Calculated properties

Ge3Si13 in Cm, No. 8, +1% uniaxial strain along [100]
functional: PBE
remark: doubtful
me*: 0.30 m0

AlGaO3 in R3c, No. 161, -3% biaxial strain in the (0001) plane
functional: GLLB-SC
me*: 0.39 m0

BeS4Zn3 in P3m1, No. 156
functional: PBEsol
me*: 0.21 m0

Al3As7Ga4 in Cm, No. 8, Cm order with 48% unlike pairs
functional: r2SCAN
me*: 0.09 m0

LiNa5S6 in Amm2, No. 38, +0.8% biaxial strain in the (010) plane
functional: PBE
me*: 0.35 m0

SSe3Sn2 in C2/m, No. 12, +2% biaxial strain in the (100) plane, other dimensions held
functional: PBE+D3(BJ)
remark: doubtful
me*: 0.32 m0

Sn2ZrTiO6 in P4mm
functional: rSCAN
remark: doubtful
me*: 1.29 m0

AlCu2InO4 in P-3m1, No. 164, +1.6% biaxial strain in the (0001) plane, other dimensions held
functional: RPBE
me*: 0.50 m0